At the DFT-PBEsol level, Au substituting for Mo in Zn2Mo3O8 [P63mc] (1 in 6) (remark: doubtful: the cells may differ in a second way, such as a distortion that only some of them made, so their differences needn't come from the stated change) shows a substitution energy E_sub of 6.4 eV.

At the DFT-PBEsol level, Zn_Bi in mullite-type Al4Bi2O9 (1 in 4) shows a substitution energy E_sub of 2.0 eV.

At the vdW-DF-cx level, Rh substituting for Zn in rock-salt ZnO [Fm-3m] (1 in 16) (remark: doubtful: it includes the strain energy of another functional's geometry) shows a substitution energy E_sub of 3.3 eV.

According to DFT-r2SCAN, Bi_Hg in AgCuHgSe4Si [I-4] (1 in 4) has a substitution energy E_sub of 0.8 eV.

At the DFT-HSE06 level, Sb_Si (next to 3 Co, 5 Sc and 1 Si) in Co2Sc3Si3 [Cmcm] (1 in 18) shows a substitution energy E_sub of 0.6 eV.

At the PET-OMat-S (machine-learned potential) level, Sn_Al (10-fold site) in AlLa [Cmcm] (1 in 16) shows a substitution energy E_sub of -0.5 eV.

At the DFT-PBEsol level, Se substituting for As in Sc3AsTe3 [P21/m] (1 in 4) shows a substitution energy E_sub of -0.8 eV.

According to DFT (LDA), Bi_Te in Fr2Te2Zn [C2/c] (1 in 12) (remark: doubtful: it includes the strain energy of another functional's geometry) has a substitution energy E_sub of 2.2 eV.